SbSe₈Zr₃ (R3̄m)
functional: r2SCAN+rVV10
formation energy: -1.20 eV/atom

UPt2Ge2 (P4/nmm)
functional: DFT (r2SCAN)
net magnetic moment: 0.00 μB/atom